Q: What does r2SCAN+D3(BJ)-ATM give for BaSrMgB$_2$S$_6$ in Cm ((100) plane strained biaxially by -1%)?
A: The mean electronic relative permittivity is 4.713 and the long-wavelength refractive index (mean over directions) is 2.171.

Task: estimate the DFT-PBEsol result for ordered In$_{0.25}$Ga$_{0.5}$Al$_{0.25}$As in Cm (lattice fixed to that of InGa$_2$AlP$_4$) (remark: doubtful).
Answer: mean electronic relative permittivity 11.42 and long-wavelength refractive index (mean over directions) 3.379

Q: What does DFT-PBEsol give for K$_2$SF$_4$Cl$_2$ in I4/m?
A: The mean electronic relative permittivity is 2.696, the long-wavelength refractive index (mean over directions) is 1.642 and the birefringence (extraordinary less ordinary index) is 0.348.

Task: estimate the HLE16 result for MgZnGeO$_4$ in Imma.
Answer: mean electronic relative permittivity 3.204 and long-wavelength refractive index (mean over directions) 1.790

Q: What does DFT-r2SCAN give for SrPb$_2$O$_2$F$_2$ in C2/m?
A: The mean electronic relative permittivity is 3.707 and the long-wavelength refractive index (mean over directions) is 1.925.

Task: estimate the DFT (LDA) result for Li$_2$CdCl$_2$Br$_2$ in Cmmm (lattice fixed to that of Li$_2$MgCl$_2$Br$_2$).
Answer: mean electronic relative permittivity 3.717 and long-wavelength refractive index (mean over directions) 1.928

Task: estimate the DFT-r2SCAN result for Pb$_3$CdSe$_4$ in C2/m ((010) plane strained biaxially by -1.5%) (remark: doubtful).
Answer: mean electronic relative permittivity 14.98 and long-wavelength refractive index (mean over directions) 3.871

Task: estimate the DFT-PBEsol result for Sr$_4$Sb$_2$O in I4mm (lattice fixed to that of Sr$_4$Bi$_2$O) (remark: doubtful).
Answer: mean electronic relative permittivity 8.588 and long-wavelength refractive index (mean over directions) 2.931

Q: What does r2SCAN+D3(BJ)-ATM give for CaBi$_2$SnO$_6$ in R3?
A: The mean electronic relative permittivity is 5.036, the long-wavelength refractive index (mean over directions) is 2.244 and the birefringence (extraordinary less ordinary index) is -0.060.

Task: estimate the r2SCAN+D3(BJ) result for ordered Ba$_{0.5}$Sr$_{0.5}$Zn$_2$O$_3$ in C2/m.
Answer: mean electronic relative permittivity 4.254 and long-wavelength refractive index (mean over directions) 2.062

Q: What does DFT-r2SCAN give for Ba2BiSbO5 in P21?
A: The mean electronic relative permittivity is 4.691 and the long-wavelength refractive index (mean over directions) is 2.166.

Q: What does DFT-PBEsol give for Sr$_4$SbTe$_2$Cl in I4/mmm ((100) plane strained biaxially by -1.2%) (remark: doubtful)?
A: The mean electronic relative permittivity is 6.859 and the long-wavelength refractive index (mean over directions) is 2.619.